Relaxed structures from a DFT study of the reaction WCl6* + H* → WCl5* + HCl* on Si-terminated tetragonal WSi2(112) precovered with 7.2 H per nm²

They can include metastable forms and reference structures, such as a clean host or a free molecule. Learned potentials proposed many of the starting structures, and made any amorphous part.

A slab (H9Si60W24), relaxed in rev-vdW-DF2 with the first 48 atoms held:
93
Lattice="12.8777 0 0 -3.2607 9.6582 0 0 0 27.5" pbc="T T F"
Si 3.079 3.092 6
Si 9.518 3.092 6
Si -0.154 6.311 6
Si 6.285 6.311 6
Si 3.051 9.531 6
Si 9.49 9.531 6
Si 5.51 2.3 6.67
Si 11.949 2.3 6.67
Si 2.276 5.519 6.67
Si 8.715 5.519 6.67
Si -0.957 8.739 6.67
Si 5.482 8.739 6.67
W 1.479 1.485 7.322
W 7.918 1.485 7.322
W 4.685 4.705 7.322
W 11.124 4.705 7.322
W 1.451 7.924 7.322
W 7.89 7.924 7.322
Si 3.887 0.671 7.973
Si 10.326 0.671 7.973
Si 0.654 3.89 7.973
Si 7.093 3.89 7.973
Si 3.86 7.109 7.973
Si 10.299 7.109 7.973
Si 3.085 3.098 8.643
Si 9.524 3.098 8.643
Si -0.148 6.317 8.643
Si 6.29 6.317 8.643
Si 3.057 9.537 8.643
Si 9.496 9.537 8.643
W 5.493 2.283 9.294
W 11.932 2.283 9.294
W 2.26 5.503 9.294
W 8.699 5.503 9.294
W -0.973 8.722 9.294
W 5.465 8.722 9.294
Si 1.462 1.468 9.946
Si 7.901 1.468 9.946
Si 4.668 4.688 9.946
Si 11.107 4.688 9.946
Si 1.435 7.907 9.946
Si 7.874 7.907 9.946
Si 3.893 0.676 10.616
Si 10.332 0.676 10.616
Si 0.66 3.896 10.616
Si 7.099 3.896 10.616
Si 3.866 7.115 10.616
Si 10.304 7.115 10.616
W 3.088 3.074 11.281
W 9.517 3.083 11.305
W -0.169 6.32 11.285
W 6.276 6.31 11.343
W 3.045 9.52 11.307
W 9.479 9.513 11.306
Si 2.262 5.519 11.849
Si 5.428 8.776 11.823
Si 5.502 2.287 11.887
Si 11.947 2.291 11.874
Si 8.705 5.5 11.899
Si -0.969 8.733 11.883
Si 11.134 4.679 12.748
Si 7.96 7.881 12.684
Si 1.472 1.463 12.778
Si 7.917 1.457 12.772
Si 4.662 4.644 12.754
Si 1.431 7.907 12.774
W 3.89 0.682 13.226
W 10.363 0.705 13.236
W 0.668 3.897 13.173
W 7.121 3.887 13.24
W 10.316 7.12 13.24
W 3.86 7.124 13.297
Si 3.118 3.021 13.889
Si 9.552 3.028 13.886
Si -0.15 6.271 13.876
Si 3.049 9.498 13.905
Si 9.522 9.49 13.894
Si 6.264 6.117 13.96
Si 5.955 8.406 14.163
Si 2.386 5.334 14.294
Si 5.719 2.138 14.515
Si -0.638 2.153 14.521
Si 9.053 5.29 14.522
Si -0.736 8.586 14.508
H 10.061 0.19 14.969
H 3.819 0.399 14.954
H 7.095 3.502 14.951
H 10.181 6.881 14.971
H 3.942 6.966 15.045
H 12.131 2.143 16.025
H 5.563 2.162 16.007
H 8.889 5.297 16.014
H -0.85 8.575 16.004
